Formula	Symmetry	Case	Functional	Remark	Vacuum work function [eV]
CsAgBiCl6 (1 0 0) surface	C2	3.6 Å thick	r2SCAN+rVV10	doubtful: the cells may differ in a second way, such as a distortion that only some of them made, so their differences needn't come from the stated change	6.15